Calculated properties

r2SCAN gives a (11-20)-oriented surface of WSi (space group No. 187) a surface formation energy of 2.59 J m⁻².
r2SCAN gives a (21-1)-oriented surface of Si2TeS3 (space group No. 5) (remark: may be polar) a surface formation energy of 0.65 J m⁻².
r2SCAN predicts that a (100)-oriented surface of Sr2Si5N8 (space group No. 31) has a surface formation energy of 1.98 J m⁻².
r2SCAN+rVV10 predicts that the (110) surface of AgZn2InTe4 (space group I-42m) has a surface formation energy of 0.41 J m⁻².
PBEsol gives a (0001)-oriented surface of Sn7Sb2Te2 (space group No. 166) a surface formation energy of 0.39 J m⁻².
r2SCAN+rVV10 predicts that a (001)-oriented surface of CdZnIn4Sn2As8 (space group No. 111) has a surface formation energy of 0.89 J m⁻².
r2SCAN+rVV10 predicts that the (11-20) surface of CsKSb (space group R-3m) has a surface formation energy of 0.34 J m⁻².
r2SCAN+rVV10 gives a (10-11)-oriented surface of PbHgSe2 (space group No. 156) a surface formation energy of 0.41 J m⁻².
r2SCAN+U gives a (411)-oriented surface of Mn4B6O13 (space group No. 217) (remark: may be polar) a surface formation energy of 1.32 J m⁻².
r2SCAN gives a (100)-oriented surface of ScZrPd6 (space group No. 225) a surface formation energy of 2.00 J m⁻².
r2SCAN predicts that the (102) surface of Re2GaAlSi2 (space group P4mm) (remark: may be polar) has a surface formation energy of 2.43 J m⁻².
r2SCAN gives the (111) surface of MgAgAl (space group Cmcm) a surface formation energy of 0.99 J m⁻².
r2SCAN gives a (101)-oriented surface of Cs5ScWO4(BO3)2 (space group No. 4) a surface formation energy of 0.25 J m⁻².
r2SCAN+rVV10 gives the (10-11) surface of Cu2Mg2CdTe4 (space group P-3m1) a surface formation energy of 0.42 J m⁻².
r2SCAN predicts that a (110)-oriented surface of Co3Ga3O8 (space group No. 212) has a surface formation energy of 1.75 J m⁻².
r2SCAN+rVV10 predicts that a (10-14)-oriented surface of Mo16S31 (space group No. 160) (remark: may be polar) has a surface formation energy of 0.87 J m⁻².
r2SCAN predicts that a (01-15)-oriented surface of Sc6WO12 (space group No. 148) has a surface formation energy of 1.33 J m⁻².
r2SCAN gives a (10-13)-oriented surface of hexagonal Laves phase Mg2Ir3Si a surface formation energy of 1.74 J m⁻².
r2SCAN predicts that a (21-31)-oriented surface of Si5C6 (space group No. 167) (remark: may be polar) has a surface formation energy of 2.81 J m⁻².
r2SCAN gives a (100)-oriented surface of Pd19Pt2Au6O30 (space group No. 65) a surface formation energy of 0.05 J m⁻².
r2SCAN gives a (111)-oriented surface of RuC (space group No. 216) (remark: may be polar) a surface formation energy of 2.09 J m⁻².
r2SCAN predicts that the (103) surface of ZnAl2Te4 (space group I-42m) has a surface formation energy of 0.36 J m⁻².
PBEsol predicts that a (111)-oriented surface of A15 Ta3Sb has a surface formation energy of 2.30 J m⁻².
r2SCAN predicts that a (101)-oriented surface of ScCuAl4 (space group No. 139) has a surface formation energy of 1.51 J m⁻².
r2SCAN predicts that a (11-20)-oriented surface of wurtzite GeSi has a surface formation energy of 1.23 J m⁻².
r2SCAN+rVV10 gives a (11-20)-oriented surface of SnMoO2S2 (space group No. 156) a surface formation energy of 1.99 J m⁻².
r2SCAN predicts that a (100)-oriented surface of Th2Ge2NbN7 (space group No. 113) has a surface formation energy of 1.44 J m⁻².
r2SCAN+U gives a (11-1)-oriented surface of FeVO4-IV a surface formation energy of 0.79 J m⁻².
r2SCAN predicts that a (11-1)-oriented surface of Ca2Al3Si5 (space group No. 6) has a surface formation energy of 0.71 J m⁻².
r2SCAN+rVV10 gives a (10-11)-oriented surface of Te3Se3 (space group No. 146) (remark: may be polar) a surface formation energy of 0.27 J m⁻².
r2SCAN gives a (102)-oriented surface of RuIr2ZnGa2Ge2 (space group No. 52) a surface formation energy of 1.72 J m⁻².
r2SCAN gives a (010)-oriented surface of SnGe7B24 (space group No. 8) a surface formation energy of 1.81 J m⁻².